Q: What does r2SCAN give for CsRbH2 (P4/mmm)?
A: The RbH–CsH mixing energy (Fm-3m endmembers as reference) is 12.86 meV/atom.